Stillinger-Weber (force field) gives Cd3ZnSeTe3 (space group R3m) a VRH shear modulus G of 22.14 GPa, an isotropic Young's modulus in the Voigt–Reuss–Hill (VRH) scheme of 57.56 GPa, a C11 of 82.41 GPa, a C12 of 34.04 GPa, a C13 of 29.86 GPa and a C33 of 79.61 GPa. SevenNet-l3i5 (machine-learned potential) gives Sc2AlGaN4 (space group Pm) a VRH shear modulus G of 53.33 GPa, an isotropic Young's modulus in the Voigt–Reuss–Hill (VRH) scheme of 142.9 GPa, a polycrystalline Poisson's ratio ν (Hill average) of 0.340, a longitudinal wave velocity of the polycrystalline aggregate of 7.468 km s⁻¹, a transverse wave speed cT in a polycrystalline solid of 3.682 km s⁻¹ and a ΘD (elastic) of 526.1 K. Measurements on TiO2 (phase not stated) find a shear modulus of 112 GPa and a Young's modulus of 289.4 GPa (single crystal). MACE-MPA-0 (machine-learned potential) gives TiO2 (space group P3221) a VRH shear modulus G of 15.78 GPa, an isotropic Young's modulus in the Voigt–Reuss–Hill (VRH) scheme of 41.04 GPa, a C11 of 56.99 GPa, a C12 of 21.23 GPa, a C13 of 23.35 GPa and a C33 of 58.23 GPa. MACE-MPA-0 (machine-learned potential) gives BeZnS2 (space group P-6m2) a VRH shear modulus G of 29.09 GPa, an isotropic Young's modulus in the Voigt–Reuss–Hill (VRH) scheme of 76.70 GPa, a C11 of 164.5 GPa, a C12 of 103.0 GPa, a C13 of 49.31 GPa and a C33 of 53.67 GPa. PET-OMat-S (machine-learned potential) predicts that ScRuFe2O6 (space group R3) has a VRH shear modulus G of 64.01 GPa, an isotropic Young's modulus in the Voigt–Reuss–Hill (VRH) scheme of 172.4 GPa, a C11 of 279.9 GPa, a C12 of 156.0 GPa, a C13 of 147.9 GPa and a C33 of 231.7 GPa. PET-OMAD-S (machine-learned potential) gives B2Al5As5Sb2 (space group R3m) a VRH shear modulus G of 41.23 GPa and an isotropic Young's modulus in the Voigt–Reuss–Hill (VRH) scheme of 104.5 GPa. Stillinger-Weber (force field) predicts that Cd6S5Se (space group P3m1) has a VRH shear modulus G of 39.60 GPa, an isotropic Young's modulus in the Voigt–Reuss–Hill (VRH) scheme of 97.30 GPa, a C11 of 114.6 GPa, a C12 of 34.53 GPa, a C13 of 30.09 GPa and a C33 of 119.1 GPa. MACE-MPA-0+D3(BJ) (machine-learned potential) gives MgSn5O6 (space group P4mm) a VRH shear modulus G of 19.23 GPa, an isotropic Young's modulus in the Voigt–Reuss–Hill (VRH) scheme of 51.23 GPa, a C11 of 98.26 GPa, a C12 of 82.74 GPa, a C13 of 29.31 GPa and a C33 of 47.49 GPa.